Simulation summary

Within r2SCAN+rVV10, the etch step *Ti + *OH + HF(g) + NH3(g) → *Ti-F + H2O(g) + NH3(g) (HF turning OH into H2O, with NH3 as the proton's relay, with its F going to Ti) on hydroxylated tetragonal SrTiO3(001), SrO-ended, with 3.3 OH that bridge two Sr and 3.3 lattice OH per nm² (1.21 nm² cell) (remark: the surface is metastable, as it has a lower form) is found to have a zero-point-energy correction to the reactant co-adsorption energy before reaction of 0.16 eV and a zero-point energy correction to the reaction energy, from separated reactants to separated products of 0.00 eV.

Within r2SCAN+rVV10, the etch step *Hf + *OH + HF(g) + NH3(g) → *Hf-F + H2O(g) + NH3(g) (HF turning OH into H2O, with NH3 as the proton's relay) on OH-covered amorphous HfO₂ (6.7 nm⁻²) (1.19 nm² cell) (remark: one patch of a glass that a learned potential made) is found to have a zero-point-energy correction to the reactant co-adsorption energy before reaction of 0.17 eV and a zero-point energy correction to the reaction energy, from separated reactants to separated products of 0.02 eV.